{"compound": "(001)-oriented o-Hf0.5Zr0.5O2 (Pca2_1) between two shorted SrVO3(001) electrodes terminated by SrO planes", "system": "8 cation planes thick, ordered alloy, cubic perovskite SrVO3 strained to fit the film, abrupt single-domain model, polarization counted from cubic fluorite", "method": "r2SCAN+rVV10", "remark": "not checked against measurements; the electrode is strained by up to 6.8%; sensitive to spin", "electric field in the film perpendicular to the interfaces (positive in the polarisation direction) [MV/cm]": 2.0}
{"compound": "Zr(0001)/w-Al0.75Sc0.25N(0001)/Zr(0001) junction in short circuit", "system": "8 cation planes thick, ordered alloy with zigzag chains of the rarer cation, hcp Zr strained to fit the film, single domain", "method": "RPBE on r2SCAN+rVV10 geometries", "remark": "not checked against measurements; an interface reacted", "electric field in the film perpendicular to the interfaces (positive in the polarisation direction) [MV/cm]": 4.8}